With HSE06 on r²SCAN geometries, we obtain for an O atom (bonded to 1 In and 2 Ga; 3.22 Å from the defect) at an O vacancy (charge 0; the missing O was bonded to 1 In and 2 Ga; nearest metals Ga at 1.6 Å, In at 1.7 Å, Ga at 2.2 Å, Zn at 2.9 Å and In at 3.1 Å) in amorphous oxide with a metal composition of In:Ga:Zn = 2:3:1 (remark: such values missed their lab check; a learned potential made the glass) a quadrupole coupling C_Q of ¹⁷O of 5.11 MHz.
Calculations on an O atom (bonded to 1 In and 3 Zn; 2.56 Å from the defect) at interstitial H (charge -1; as H on metal; nearest metals Zn at 2.0 Å, In at 2.0 Å, Zn at 2.0 Å, Zn at 2.3 Å and Zn at 3.1 Å) in amorphous indium-zinc oxide (2:1 In:Zn) with LAK on r²SCAN geometries (remark: such values missed their lab check; a learned potential made the glass; it may ionize in a larger cell; usually not the lowest form at this charge) yield a quadrupole coupling C_Q of ¹⁷O of 1.58 MHz.
With LAK on r²SCAN geometries, we obtain for an O atom (bonded to 3 In; 2.33 Å from the defect) at an O vacancy (charge +2; the missing O was bonded to 3 In and 1 Ga; nearest metals In at 2.4 Å, Ga at 2.5 Å, In at 2.5 Å, In at 2.6 Å and Ga at 3.3 Å) in amorphous indium-gallium oxide (2:1 In:Ga) (remark: such values missed their lab check; a learned potential made the glass; includes a lasting rearrangement of the glass) a quadrupole coupling C_Q of ¹⁷O of 6.36 MHz.
Calculations on an O atom (bonded to 1 In and 2 Ga; 2.89 Å from the defect) at an O vacancy (charge 0; the missing O was bonded to 2 Ga; nearest metals Ga at 1.6 Å, Ga at 1.7 Å, Ga at 2.6 Å, In at 3.3 Å and In at 3.5 Å) in amorphous indium-gallium oxide (1:2 In:Ga) with HSE06 on r²SCAN geometries (remark: such values missed their lab check; a learned potential made the glass) yield a quadrupole coupling C_Q of ¹⁷O of 5.35 MHz.
Calculations on an O atom (bonded to 3 In and 1 Ga at 1.85 to 2.35 Å) in amorphous oxide with a metal composition of In:Ga:Zn = 3:2:1 (quenched sample no. 5, free of defects) with LAK on r²SCAN geometries (remark: such values missed their lab check; a learned potential made the glass) yield a quadrupole coupling C_Q of ¹⁷O of -2.57 MHz.
Calculations on an O atom (bonded to 3 In at 2.06 to 2.10 Å) in a-In2O3 (quenched sample no. 5, free of defects) with r²SCAN with semicore states (remark: such values missed their lab check; a learned potential made the glass) yield a quadrupole coupling C_Q of ¹⁷O of 5.21 MHz.
Calculations on an O atom (neighbours Ga at 1.85 Å (which has 5 O), Ga at 2.00 Å (6 O), In at 2.13 Å (6 O); 2.84 Å from the defect) at interstitial H (charge -1; as H on metal; nearest metals Ga at 1.5 Å, Ga at 2.6 Å, Ga at 2.6 Å, In at 2.9 Å and Zn at 3.2 Å) in amorphous oxide with a metal composition of In:Ga:Zn = 1:4:1 with HSE06 on r²SCAN geometries (remark: such values missed their lab check; a learned potential made the glass; usually not the lowest form at this charge; includes a lasting rearrangement of the glass) yield a quadrupole coupling C_Q of ¹⁷O of 4.63 MHz and a field-gradient asymmetry η of 0.89.
With DFT-r2SCAN, we obtain for an O atom (bonded to 1 In and 2 Ga; 3.56 Å from the defect) at interstitial H (charge -1; as H on metal; nearest metals Zn at 1.6 Å, Ga at 1.8 Å, In at 3.1 Å, In at 3.3 Å and In at 3.3 Å) in amorphous oxide with a metal composition of In:Ga:Zn = 3:1:1 (remark: such values missed their lab check; a learned potential made the glass; usually not the lowest form at this charge) a quadrupole coupling C_Q of ¹⁷O of 3.53 MHz and a field-gradient asymmetry η of 0.37.
Calculations on an O atom (bonded to 2 Ga and 2 Zn; to 1 Ga and 2 Zn without the defect; 3.17 Å from the defect) at an O vacancy (charge 0; the missing O was bonded to 1 Ga and 3 Zn; nearest metals Ga at 1.4 Å, Zn at 2.0 Å, Zn at 2.4 Å, Zn at 2.5 Å and Ga at 3.4 Å) in amorphous gallium-zinc oxide (1:2 Ga:Zn) with DFT-r2SCAN (remark: such values missed their lab check; a learned potential made the glass; includes a lasting rearrangement of the glass) yield a quadrupole coupling C_Q of ¹⁷O of 3.41 MHz and a field-gradient asymmetry η of 0.74.
With HSE06 on r²SCAN geometries, we obtain for an O atom (bonded to 1 In and 3 Zn; 2.57 Å from the defect) at an O vacancy (charge +2; the missing O was bonded to 4 Zn; nearest metals Zn at 1.7 Å, Zn at 2.4 Å, Zn at 2.7 Å, Zn at 2.9 Å and In at 3.1 Å) in amorphous indium-zinc oxide (1:5 In:Zn) (remark: such values missed their lab check; a learned potential made the glass; includes a lasting rearrangement of the glass; the sign means little, as η is near 1) a quadrupole coupling C_Q of ¹⁷O of -2.16 MHz.
Calculations on an O atom (bonded to 1 In and 2 Ga at 1.84 to 2.10 Å) in amorphous In-Ga oxide (In:Ga = 1:1) (defect-free, quenched sample 7) with r²SCAN with semicore states (remark: such values missed their lab check; a learned potential made the glass) yield a quadrupole coupling C_Q of ¹⁷O of 4.69 MHz.
With HSE06 on r²SCAN geometries, we obtain for an O atom (bonded to 3 Ga; 3.55 Å from the defect) at interstitial H (charge +1; as a hydroxyl; nearest metals Ga at 2.3 Å, Zn at 2.4 Å, Ga at 2.5 Å, Ga at 2.5 Å and Zn at 2.6 Å) in amorphous Ga-Zn oxide (Ga:Zn = 2:1) (remark: such values missed their lab check; a learned potential made the glass) a quadrupole coupling C_Q of ¹⁷O of 6.40 MHz.